Calculated properties

Task: estimate the r²SCAN result for SrScAgTe3 (space group Cmcm, No. 63).
Answer: average volume per atom 29.5 Å³/atom

Task: estimate the r²SCAN result for NaCl-type mercuric sulfide (remark: doubtful).
Answer: extinction coefficient at 589 nm 0.552

Task: estimate the r²SCAN result for the (11-20) surface of CoPtNi2Si5 (space group P3m1) (7.5 Å film).
Answer: surface energy 1.58 J/m^2

Task: estimate the GGA-PBEsol result for Zr2Ni2GaSb (space group I-42d, No. 122) (remark: without LO-TO splitting).
Answer: highest phonon wavenumber at q = 0 (without LO–TO splitting) 258 1/cm

Q: What does SCAN+rVV10 give for a two-dimensional structure of V3CrSe8 (space group R-3m, No. 166) (2-layer slab)?
A: The net magnetization is 0.45 μ_B/atom.

Q: What does HSE give for the (100) surface of MgZnO2 (space group P4/nmm) (9.0 Å film)?
A: The surface energy is 1.94 J/m^2.

Task: estimate the r²SCAN result for ZrTi2N (space group Cmmm).
Answer: electronic DOS in a window of about ±0.4 eV centered on the Fermi energy 0.549 states/eV per atom

Task: estimate the GGA-PBEsol result for Fe substituting for Li (site 1 of 3) in Li7TaO6 (space group R3) (1 in 28).
Answer: substitution energy 4.70 eV

Q: What does GW (G0W0 from r²SCAN) give for substitutional hydrogen on the oxygen site (2-fold site) in ordered Ba1.5Ca0.5GeO4 (space group P-3m1, No. 164) (1 of 16 replaced)?
A: The computed largest energy gap near the Fermi level is 3.390 eV and the computed energy of the lowest unoccupied state relative to the highest occupied state is 2.432 eV.

Q: What does WC give for Cr substituting for Cd in stannite Cu2CdSnS4 (space group I-42m) (1 in 4)?
A: The net magnetic moment of the simulation cell (spin only) is 3.926 Bohr magnetons and the maximum local spin moment is 3.256 Bohr magnetons.

Q: What does HSE06+D3 give for a sheet of Ca2PbI6 (space group P-31m) (2 layers)?
A: The electron effective mass is 0.68 m0.

Q: What does r²SCAN give for the (11-20) surface of Tl2GeF6 (space group P-3m1) (11.6 Å film)?
A: The surface energy is 0.24 J/m^2.

Q: What does r²SCAN+D3(BJ)-ATM give for As substituting for Te (site 1 of 2) in TiTe2 (space group P63mc) (1 in 16)?
A: The substitution energy is 0.75 eV.

Q: What does r²SCAN give for substitutional gallium on the silicon site in monoclinic gadolinium oxyorthosilicate (1 of 4 replaced)?
A: The net magnetic moment of the simulation cell (spin only) is 55 Bohr magnetons and the maximum local spin moment is 6.939 Bohr magnetons.

Task: estimate the r²SCAN result for a neutral Al-on-P antisite (next to 4 Al) in In2Al3P2As3 (space group Imm2) (30-atom cell).
Answer: average nearest-neighbor outward relaxation at the defect site 0.137 Å and largest host-atom relaxation distance 0.199 Å

Task: estimate the GGA-PBEsol result for a (110)-oriented surface of ZrPtZnIn (space group F-43m, No. 216) (thickness t = 4.6 Å).
Answer: electronic DOS in a window of about ±0.2 eV centered on the Fermi energy 0.966 states/eV per atom